Within DFT-r2SCAN, Agᵢ diffusion in cubic Y₂O₃ (path: the lowest for long-range travel, charge +1) (remark: a rival form or path lies close; not checked against measurements) is found to have an activation energy for migration under hydrostatic strain, volume change -1.5% of 0.540 eV, an activation energy for migration under hydrostatic strain, volume change +1.5% of 0.495 eV, an Em at -2% biaxial (001) in-plane strain, most favourable orientation of 0.443 eV, an Em at +2% biaxial (001) in-plane strain, most favourable orientation of 0.367 eV, a migration energy at -1% strain under uniaxial stress along [110], most favorable orientation of 0.475 eV and a migration energy at +1% strain under uniaxial stress along [110], most favorable orientation of 0.460 eV.
Br migration by the interstitial mechanism in rhombohedral LaAlO3 in R-3c (path: the lowest for long-range travel, charge +1) was studied in DFT-r2SCAN (remark: rough, as the host's stress is far from linear; a rival form or path lies close; an unconfirmed saddle; depends on the cell's size; not checked against measurements), where its activation energy for migration under hydrostatic strain, volume change -1.5% equals 1.563 eV, its activation energy for migration under hydrostatic strain, volume change +1.5% equals 1.570 eV, its activation energy for migration under +2% biaxial strain in the (001) plane equals 1.813 eV and its migration energy at -1% strain under uniaxial stress along [100], most favorable orientation equals 1.580 eV.